Task: estimate the rev-vdW-DF2 result for the band of the Si-H stretch of SiH bonded to Ge and two Si (one mode per cell) at the reacting site after the step H* + H* → H2(g) (with one atom from each of two neighbouring top atoms that aren't dimerised (SiH-H and GeH-H); each site atom also has an outer H) on hydrogen-terminated Si(001) 2×1 surface (supercell cross-section 2.4 nm²) (remark: the product may have lower forms).
Answer: vibrational frequency in the harmonic approximation 2083 cm^-1

Task: estimate the r²SCAN+rVV10 result for the band of the N-C stretch of CH3 bonded to N (mixed with the skeletal bend at Hf bonded to three N and O; N-C stretch of CH2 bonded to C and N; the higher in wavenumber of 2 such; 2 modes per cell) at the reacting site before the step O-H* + O-Hf(NEtMe)3* → (O)2Hf(NEtMe)2* + HNEtMe (earlier: Hf(NEtMe)4 binds at O-H and loses NEtMe as HNEtMe) on amorphous SiO2 with a surface OH density of 4.1 nm⁻² (supercell cross-section 1.5 nm²) (remark: such values missed their lab check in r2SCAN+rVV10; one small patch, and a learned potential made the glass).
Answer: harmonic vibrational frequency (intensity-weighted average) 1130 cm^-1